According to HSE06, Ba2CeO4 in P-62m, No. 189 has a calculated E_g^dir of 3.94 eV.

According to r2SCAN+rVV10, Na2Cu2SeS in P-6m2 has a calculated Kane energy parameter of the lowest vertical band-to-band transition of 1.95 eV.